Calculations on Ag_Ta^{×} (next to 6 Cu and 6 Ta) in trigonal AgCu3Ta2 (space group P3m1) (24-atom cell) with DFT (r2SCAN) yield an electronic DOS in a window of about ±0.4 eV centered on the Fermi energy of 0.528 states/eV per atom.
With PBE+D3(BJ), we obtain for a 2D sheet of monoclinic ordered Hf0.5Zr0.5SeTe (space group Pm) (1 layer) an average nearest-neighbor distance of 2.737 Å, a distance between the outermost atomic planes of 3.395 Å, a unit-cell edge length a of 3.824 Å and a b lattice parameter of 6.614 Å.
With MACE-MPA-0 (machine-learned potential), we obtain for the (11-20) surface of rhombohedral Al3Ni (space group R-3m) (4.3 Å film) an E_surf of 1.2 J/m^2.
With DFT-PBE, we obtain for P_S (site 3 of 3) in trigonal ordered Hf0.2Ti0.8S0.6Se1.4 (space group P3m1) (11.1% P) an electronic DOS in a window of about ±0.4 eV centered on the Fermi energy of 0.281 states/eV per atom.
Calculations on AlInGa2Zn2O8 (space group Pm) with mBJ (remark: doubtful) yield a hole conductivity effective mass (directional harmonic mean) of 1.706 m_e.
Calculations on S substituting for Sn in SiSn (space group Pmma) (1 in 16) with DFT-PBE yield an electronic DOS in a window of about ±0.4 eV centered on the Fermi energy of 0.151 states/eV per atom.
Calculations on the (10-10) surface of hexagonal HfN (space group P63/mmc) (10.9 Å film) with AM05 yield an electronic DOS in a window of about ±0.2 eV centered on the Fermi energy of 0.381 states/eV per atom.
With DFT-PBE, we obtain for the (0001) surface of phenacite-type Ge3N4 (7.7 Å film) an EA of 5.2 eV.